Computed values

La₃IrPd₂Sn₃(10-10) surface (space group P-62m, no. 189), slab thickness = 6.5 Å
functional: BEEF-vdW
N(E) within ~0.2 eV of E_F: 0.670 states/eV per atom

La2Pd2O5 (space group P42/m), (110) surface, 9.4 Å film
functional: GGA-PBEsol
E_vac − E_CBM: 2.43 eV

Ba₂Cu₂BiS₅(010) surface (space group C2/m, no. 12), slab thickness = 6.0 Å
functional: r2SCAN+D3(BJ)-ATM
vacuum work function: 4.15 eV

half-Heusler ZrNiGe (space group F-43m), B substituting for Ge, 1 in 8
functional: PET-MAD-S 1.6 (machine-learned potential)
substitution energy: 2.40 eV

LuF₃ (space group Pm-3m, no. 221), neutral Li interstitial (Liᵢ), in the lutetium-rich limit, using a cell of 32 atoms
functional: vdW-DF-C09
remark: doubtful: it includes the strain energy of another functional's geometry
formation energy E_f: 0.77 eV

rock-salt InN (space group Fm-3m), Pd substituting for In, 25% Pd
functional: GGA-PBEsol
N(E) within ~0.4 eV of E_F: 0.308 states/eV per atom

Cd₄AsSe₂I(100) surface (space group I-42m, no. 121), slab thickness = 15.6 Å
functional: HSE
mean nearest-neighbour (NN) spacing: 2.608 angstrom
distance between the top and bottom atomic planes of the slab: 13.60 angstrom
smallest interatomic separation: 2.459 angstrom

α-Li₂O, Sn on the Li site (Sn_Li), 3.12% Sn substitution
functional: SCAN+rVV10
total magnetization of the cell: 1 μ_B
largest local magnetic moment (spin contribution): 0.252 μ_B